Calculated properties

Within rVV10, rhombohedral Ir3CoW2 in R-3m, rhombohedral (remark: not the ground state; doubtful: it includes the strain energy of another functional's geometry) is found to have a ΔH_mix relative to WCo2 (Fd-3m) and WIr2 (Fd-3m) of -83.94 meV/atom.

rhombohedral IrCo3W2 in R-3m, rhombohedral was studied in rVV10 (remark: doubtful: it includes the strain energy of another functional's geometry), where its ΔH_mix relative to WCo2 (Fd-3m) and WIr2 (Fd-3m) equals -63.95 meV/atom.